Calculated properties

r2SCAN meta-GGA predicts that Y6RuZn5 [Cmmm] has a bulk modulus B of 72 GPa.